Computed values

According to DFT-PBEsol, monoclinic Mg<sub>3</sub>Zn<sub>3</sub>S<sub>2</sub>Te<sub>3</sub>Se (Cm) (+2% strain along the [010] axis, no transverse cell relaxation) has a lowest q = 0 optical phonon frequency ν<sub>opt</sub> (minus sign if imaginary) of 36.86 1/cm, an average high-frequency dielectric constant of 6.419 and a zero-frequency electronic refractive index (directional average) of 2.534.

According to PET-OMAD-S (machine-learned potential), monoclinic BaSr<sub>5</sub>S<sub>2</sub>Se<sub>4</sub> (C2/m) has a Hill shear modulus of 27.21 GPa, a Hill-averaged Young's modulus of 67.97 GPa, a highest phonon frequency at q = 0 for the cell used in the calculation of 196.1 1/cm, a ΔH<sub>mix</sub> relative to Ba<sub>3</sub>SSe<sub>2</sub> (Immm) and Sr<sub>3</sub>SSe<sub>2</sub> (Immm) of 8.694 meV atom⁻¹, a Poisson's ratio (Voigt–Reuss–Hill average) of 0.249 and a speed of sound (longitudinal, polycrystalline) of 4.268 km s⁻¹.

According to hybrid DFT (HSE06), CoSb2-type IrN<sub>2</sub> has a computed smallest valence-to-conduction band gap at the same k-point of 1.843 eV.

According to MACE-MPA-0 (machine-learned potential), Zr4PtCu (Cmmm) (remark: without LO-TO splitting) has a highest optical phonon frequency at Γ of 207 1/cm.